Simulation summary

- Ca5Si4(001) surface in C2/m, No. 12, terminated by Ca over CaSi: r2SCAN meta-GGA work function 2.93 eV
- NiSc3Y3Te2(11-20) surface in P-62m, No. 189, terminated by Sc over 2 Y and NiTe2: r2SCAN meta-GGA work function 3.32 eV
- WTa3(001) surface in Immm, No. 71, terminated by TaW over Ta: r2SCAN meta-GGA work function 4.84 eV
- In4Ba9(100) surface in I4/m, No. 87, terminated by In over Ba: r2SCAN meta-GGA work function 2.47 eV
- AgIrY2C(110) surface in P4/mmm, No. 123, terminated by 2 Y over IrAgC: r2SCAN meta-GGA work function 3.38 eV
- Mg6YLa2(10-10) surface in P6/mmm, No. 191, terminated by LaMg2 over YMg2: r2SCAN meta-GGA work function 3.46 eV
- CuWTi(101) surface in P4/nmm, No. 129, terminated by WCu over Ti: r2SCAN meta-GGA work function 4.33 eV
- Ag4La3Si2(40-1) surface in C2/m, No. 12, terminated by Ag over AgSi: r2SCAN meta-GGA work function 3.04 eV
- In6Bi in R-3, (10-10) surface, ending in In over In and In: r2SCAN meta-GGA work function 3.97 eV
- AlLa2Sb4(100) surface in P-4m2, No. 115, terminated by a half layer of LaSb2 over LaAlSb2: r2SCAN+rVV10 work function 4.21 eV
- hP16-WB3 in P63/mmc, (0001) surface, ending in half a plane of W over 3 B: r2SCAN meta-GGA work function 2.89 eV
- InPt5Sc4(101) surface in P4/mmm, No. 123, terminated by a half layer of ScPt over ScPt, ScPt and ScPt: r2SCAN meta-GGA work function 3.68 eV
- AsTeSe4(11-1) surface in C2/m, No. 12, terminated by a half layer of Se over Se and AsTe: r2SCAN+rVV10 work function 5.19 eV
- SrAg2Sn2 in I4/mmm, (101) surface, ending in half a plane of Sr over Ag: r2SCAN meta-GGA work function 3.28 eV
- fct PtCo(100) surface, terminated by Co over Pt: r2SCAN meta-GGA work function 4.32 eV
- MgMn3Ru3As4 in P-6m2, (10-11) surface, ending in Mg over Mn: r2SCAN meta-GGA work function 3.69 eV
- Sc6Ga2CO in P4/mmm, (001) surface, ending in ScGa over Sc2C: r2SCAN meta-GGA work function 3.32 eV
- Rh2HoSi2(103) surface in I4/mmm, No. 139, terminated by Rh over Si: r2SCAN meta-GGA work function 4.27 eV
- CuFeMnGe2(001) surface in Pmma, No. 51, terminated by a half layer of Cu over Fe: r2SCAN meta-GGA work function 4.64 eV
- Au2AgMg3Y3(11-21) surface in P-62m, No. 189, terminated by MgAg over Y: r2SCAN meta-GGA work function 3.72 eV
- Zn5Pd3(001) surface in Cmmm, No. 65, terminated by Pd2Zn2 over PdZn3: r2SCAN meta-GGA work function 4.47 eV
- Ga2Y(10-10) surface in P6/mmm, No. 191, terminated by Ga over Y: r2SCAN meta-GGA work function 4.83 eV
- Hf3Y5N8(01-12) surface in R-3m, No. 166, terminated by Y2Hf2N4 over 2 N: r2SCAN meta-GGA work function 1.77 eV
- Ti5Si2C3 in R-3m, (0001) surface, ending in Ti over C: r2SCAN meta-GGA work function 4.72 eV
- SnLaCa(101) surface in I4/mmm, No. 139, terminated by La over Sn: r2SCAN meta-GGA work function 2.37 eV
- Sr2GdO4 in Pbam, (101) surface, ending in O over O and Sr: r2SCAN meta-GGA work function 3.82 eV
- BiAg3Ca4(10-11) surface in R-3m, No. 166, terminated by Ag over Ca: r2SCAN meta-GGA work function 3.28 eV
- Co3C in Pnma, (100) surface, ending in Co over C: r2SCAN meta-GGA work function 4.51 eV
- RhY2B10(041) surface in Pbam, No. 55, terminated by 3 B over 2 B: r2SCAN meta-GGA work function 4.26 eV
- PdMnSi(0001) surface in P-62m, No. 189, terminated by Mn3Si over Pd3Si2: r2SCAN meta-GGA work function 4.01 eV
- HfVSi in P4/nmm, (100) surface, ending in HfVSi over HfVSi: r2SCAN meta-GGA work function 4.14 eV
- GaMoTaTi(101) surface in P4mm, No. 99, terminated by Ti over Ga: r2SCAN meta-GGA work function 3.77 eV